DFT results

At the DFT-r2SCAN level, monoclinic dysprosium oxysulfate(201̄) (C2/c) (outermost layer 2 O, subsurface O) (remark: 4f levels left out) shows a theoretical gap at face of 5.23 eV.